First-principles data

Compound; Space group; Functional; Result
Na2ThAs2 (sodium thorium arsenide); No. 164; PBEsol+D4+SOC; "VRH shear modulus G 28.58 GPa; polycrystalline Young's modulus (Hill) 71.63 GPa; single-crystal elastic constant C11 98.89 GPa; single-crystal elastic constant C12 31.35 GPa; single-crystal elastic constant C13 30.47 GPa"
intermetallic Nb2IrCo3; No. 166; PET-OMat-S (machine-learned potential); "VRH shear modulus G 109.3 GPa; polycrystalline Young's modulus (Hill) 283.2 GPa; single-crystal elastic constant C11 384.5 GPa; single-crystal elastic constant C12 151.5 GPa; single-crystal elastic constant C13 164.8 GPa; single-crystal elastic constant C33 341.3 GPa"